Computed values

At the CCSD(T)//PBE0-D3(BJ) level, the gas-phase reaction HfCp2Me2 → HfCp2Me + Me (remark: not checked against measurements) shows a bond strength as the dissociation enthalpy at T = 298 K of 284.4 kJ/mol.
According to ωB97M(2)//PBE0-D3(BJ), the gas-phase reaction Co(triaz)3 → Co(triaz)2 + triaz (triaz: 1,3-diisopropyltriazenido) (remark: not checked against measurements; the functionals disagree widely; far from the other functionals; a ground state's spin is unsure) has a bond strength as the dissociation enthalpy at T = 298 K of 295.8 kJ/mol.
At the r2SCAN-D4//PBE0-D3(BJ) level, the gas-phase reaction TaCl4(NiPr2) → TaCl4 + NiPr2 (remark: not checked against measurements) shows a bond strength as the dissociation enthalpy at T = 298 K of 290.0 kJ/mol.
At the r2SCAN-D4//PBE0-D3(BJ) level, the gas-phase reaction P(NEt2)3 → P(NEt2)2 + NEt2 (remark: not checked against measurements) shows a bond strength as the dissociation enthalpy at T = 298 K of 242.1 kJ/mol.
At the r2SCAN-D4//PBE0-D3(BJ) level, the gas-phase reaction Fe(CO)4(py) → Fe(CO)4 + pyridine (py: pyridine) (remark: this method missed its lab check; a ground state's spin is unsure) shows a bond strength as the dissociation enthalpy at T = 298 K of 127.8 kJ/mol.
According to CCSD(T)//PBE0-D3(BJ), the gas-phase reaction Te(NEt2)2 → Te(NEt2) + NEt2 (remark: not checked against measurements) has a bond strength as the dissociation enthalpy at T = 298 K of 176.7 kJ/mol.
At the PBE0-D3(BJ) level, the gas-phase reaction ReI(CO)5 → ReI(CO)4 + CO (remark: not checked against measurements) shows a bond strength as the dissociation enthalpy at T = 298 K of 142.0 kJ/mol and a reaction entropy at 298 K and 1 bar of 161 J/(mol K).
At the ωB97M(2)//PBE0-D3(BJ) level, the gas-phase reaction Be(OH)2 → Be(OH) + OH (remark: not checked against measurements) shows a bond strength as the dissociation enthalpy at T = 298 K of 568.4 kJ/mol.
According to ωB97M(2)//PBE0-D3(BJ), the gas-phase reaction SeMeCl → SeCl + Me has a bond strength as the dissociation enthalpy at T = 298 K of 264.1 kJ/mol.
According to CCSD(T)//PBE0-D3(BJ), the gas-phase reaction Rh(allyl)(cod) → Rh(cod) + allyl (cod: 1,5-cyclooctadiene) (remark: not checked against measurements; the program warned about an electronic state) has a bond strength as the dissociation enthalpy at T = 298 K of 329.4 kJ/mol.
At the CCSD(T)//PBE0-D3(BJ) level, the gas-phase reaction SbH2(OEt) → SbH2 + OEt (remark: not checked against measurements) shows a bond strength as the dissociation enthalpy at T = 298 K of 274.5 kJ/mol.
According to r2SCAN-D4//PBE0-D3(BJ), the gas-phase reaction SiEtF3 → SiEtF2 + F has a bond strength as the dissociation enthalpy at T = 298 K of 666.8 kJ/mol.
At the PBE0-D3(BJ) level, the gas-phase reaction SiF3(OPh) → SiF3 + OPh (remark: not checked against measurements) shows a bond strength as the dissociation enthalpy at T = 298 K of 422.5 kJ/mol and a reaction entropy at 298 K and 1 bar of 178 J/(mol K).
At the r2SCAN-D4//PBE0-D3(BJ) level, the gas-phase reaction SiH3(OSiH3) → SiH3 + OSiH3 (remark: not checked against measurements) shows a bond strength as the dissociation enthalpy at T = 298 K of 499.2 kJ/mol.
According to ωB97M-V//PBE0-D3(BJ), the gas-phase reaction Pt(PMe3)3 → Pt(PMe3)2 + PMe3 (remark: not checked against measurements) has a bond strength as the dissociation enthalpy at T = 298 K of 100.4 kJ/mol, a Gibbs energy change on reaction at 298 K and 1 bar of 54 kJ/mol, a Gibbs energy change on reaction at 500 K and 1 bar of 20 kJ/mol and a Gibbs energy change on reaction at 700 K and 1 bar of -13 kJ/mol.
According to PBE0-D3(BJ), the gas-phase reaction ZnCl(dmp) → ZnCl + dmp (dmp: 3-dimethylaminopropyl) (remark: not checked against measurements) has a bond strength as the dissociation enthalpy at T = 298 K of 334.1 kJ/mol and a reaction entropy at 298 K and 1 bar of 190 J/(mol K).
According to ωB97M(2)//PBE0-D3(BJ), the gas-phase reaction V(SMe)4 → V(SMe)3 + SMe (remark: not checked against measurements) has a bond strength as the dissociation enthalpy at T = 298 K of 287.1 kJ/mol.
At the PBE0-D3(BJ) level, the gas-phase reaction Si(OMe)3(OtBu) → Si(OMe)3 + OtBu (remark: not checked against measurements) shows a bond strength as the dissociation enthalpy at T = 298 K of 497.9 kJ/mol and a reaction entropy at 298 K and 1 bar of 199 J/(mol K).
At the r2SCAN-D4//PBE0-D3(BJ) level, the gas-phase reaction SiMe3(NHSiMe3) → SiMe2(NHSiMe3) + Me shows a bond strength as the dissociation enthalpy at T = 298 K of 354.1 kJ/mol.
At the r2SCAN-D4//PBE0-D3(BJ) level, the gas-phase reaction SnMe(OMe)3 → Sn(OMe)3 + Me shows a bond strength as the dissociation enthalpy at T = 298 K of 245.8 kJ/mol.
According to CCSD(T)//PBE0-D3(BJ), the gas-phase reaction GeH4 → GeH3 + H has a bond strength as the dissociation enthalpy at T = 298 K of 356.4 kJ/mol.
At the ωB97M(2)//PBE0-D3(BJ) level, the gas-phase reaction YCp3(OMe2) → YCp3 + Me2O (remark: not checked against measurements) shows a bond strength as the dissociation enthalpy at T = 298 K of 52.4 kJ/mol.
According to CCSD(T)//PBE0-D3(BJ), the gas-phase reaction Ta(OH)4 → Ta(OH)3 + OH (remark: not checked against measurements) has a bond strength as the dissociation enthalpy at T = 298 K of 423.4 kJ/mol.
According to CCSD(T)//PBE0-D3(BJ), the gas-phase reaction GaMe2(OCH2CF3) → GaMe2 + OCH2CF3 (remark: not checked against measurements) has a bond strength as the dissociation enthalpy at T = 298 K of 432.5 kJ/mol.
At the PBE0-D3(BJ) level, the gas-phase reaction Si(NMe2)3(hfac) → Si(NMe2)3 + hfac (hfac: hexafluoroacetylacetonato) (remark: not checked against measurements) shows a bond strength as the dissociation enthalpy at T = 298 K of 444.3 kJ/mol and a reaction entropy at 298 K and 1 bar of 235 J/(mol K).
At the ωB97M(2)//PBE0-D3(BJ) level, the gas-phase reaction TaCl5(NCMe) → TaCl5 + MeCN (NCMe: acetonitrile) (remark: not checked against measurements) shows a bond strength as the dissociation enthalpy at T = 298 K of 82.1 kJ/mol.
At the ωB97M(2)//PBE0-D3(BJ) level, the gas-phase reaction ZrCp2Et2 → ZrCp2Et + Et (remark: not checked against measurements) shows a bond strength as the dissociation enthalpy at T = 298 K of 227.7 kJ/mol.
At the ωB97M-V//PBE0-D3(BJ) level, the gas-phase reaction ReCp(CO)2(NCMe) → ReCp(CO)2 + MeCN (NCMe: acetonitrile) (remark: not checked against measurements) shows a bond strength as the dissociation enthalpy at T = 298 K of 165.4 kJ/mol, a Gibbs energy change on reaction at 298 K and 1 bar of 122 kJ/mol, a Gibbs energy change on reaction at 500 K and 1 bar of 91 kJ/mol and a Gibbs energy change on reaction at 700 K and 1 bar of 60 kJ/mol.
According to PBE0-D3(BJ), the gas-phase reaction Ge(NHtBu)4 → Ge(NHtBu)3 + NHtBu (remark: not checked against measurements) has a bond strength as the dissociation enthalpy at T = 298 K of 299.8 kJ/mol and a reaction entropy at 298 K and 1 bar of 209 J/(mol K).
According to PBE0-D3(BJ), the gas-phase reaction WCl5(CO) → WCl5 + CO (remark: this method missed its lab check; spin-orbit coupling is treated only roughly) has a bond strength as the dissociation enthalpy at T = 298 K of 50.5 kJ/mol and a reaction entropy at 298 K and 1 bar of 146 J/(mol K).
At the ωB97M-V//PBE0-D3(BJ) level, the gas-phase reaction TaF4(OtBu) → TaF3(OtBu) + F shows a bond strength as the dissociation enthalpy at T = 298 K of 583.6 kJ/mol, a Gibbs energy change on reaction at 298 K and 1 bar of 537 kJ/mol, a Gibbs energy change on reaction at 500 K and 1 bar of 505 kJ/mol and a Gibbs energy change on reaction at 700 K and 1 bar of 473 kJ/mol.
According to PBE0-D3(BJ), the gas-phase reaction BMe2(OEt) → BMe(OEt) + Me (remark: not checked against measurements) has a bond strength as the dissociation enthalpy at T = 298 K of 416.2 kJ/mol and a reaction entropy at 298 K and 1 bar of 170 J/(mol K).